First-principles data

With DFT-r2SCAN, we obtain for LaPdGa<sub>2</sub>Ge [Imm2] an electronic density of states at the Fermi level N(E<sub>F</sub>) of 0.24 per eV per atom. Calculations on Cs2AgAuCl6 [Fm-3m] with r2SCAN+rVV10 yield an electronic density of states at the Fermi level N(E<sub>F</sub>) of 0.23 per eV per atom. Calculations on GaAl2 [Pnma] with DFT-r2SCAN yield an electronic density of states at the Fermi level N(E<sub>F</sub>) of 0.40 per eV per atom. Calculations on Ca2NiCoO6 [I4/m] with r2SCAN+U yield an electronic density of states at the Fermi level N(E<sub>F</sub>) of 0.17 per eV per atom. With DFT-r2SCAN, we obtain for Ba<sub>2</sub>Pd<sub>3</sub>Ga [Cmcm] an electronic density of states at the Fermi level N(E<sub>F</sub>) of 0.36 per eV per atom. With DFT-r2SCAN, we obtain for Sc<sub>12</sub>Co<sub>5</sub>Te [Immm] an electronic density of states at the Fermi level N(E<sub>F</sub>) of 0.43 per eV per atom. Calculations on Ti<sub>3</sub>Nb<sub>2</sub>C<sub>4</sub> [C2/m] with DFT-r2SCAN yield an electronic density of states at the Fermi level N(E<sub>F</sub>) of 0.31 per eV per atom. Calculations on TaRhZn [P6<sub>3</sub>/mmc] with DFT-r2SCAN yield an electronic density of states at the Fermi level N(E<sub>F</sub>) of 0.63 per eV per atom. With r2SCAN+rVV10, we obtain for Ag<sub>5</sub>Os<sub>2</sub>Cl<sub>12</sub> [P-1] an electronic density of states at the Fermi level N(E<sub>F</sub>) of 0.31 per eV per atom. Calculations on TlCu<sub>2</sub>OsCl<sub>8</sub> [P-1] with r2SCAN+U+rVV10 yield an electronic density of states at the Fermi level N(E<sub>F</sub>) of 0.18 per eV per atom. Calculations on TiW [Cmmm] with DFT-r2SCAN yield an electronic density of states at the Fermi level N(E<sub>F</sub>) of 1.05 per eV per atom. With DFT-r2SCAN, we obtain for Sc5GaAl2 [I4/mcm] an electronic density of states at the Fermi level N(E<sub>F</sub>) of 0.90 per eV per atom. Calculations on ScCuGe [P63mc] with DFT-r2SCAN yield an electronic density of states at the Fermi level N(E<sub>F</sub>) of 0.12 per eV per atom. Calculations on YNi<sub>2</sub>P<sub>2</sub> [I4/mmm] with DFT-r2SCAN yield an electronic density of states at the Fermi level N(E<sub>F</sub>) of 0.30 per eV per atom. Calculations on Y<sub>3</sub>PdAl<sub>3</sub>Ge<sub>2</sub> [P-62m] with DFT-r2SCAN yield an electronic density of states at the Fermi level N(E<sub>F</sub>) of 0.37 per eV per atom. Calculations on EuY2Cu2Al7 [R-3m] with DFT-r2SCAN yield an electronic density of states at the Fermi level N(E<sub>F</sub>) of 0.50 per eV per atom.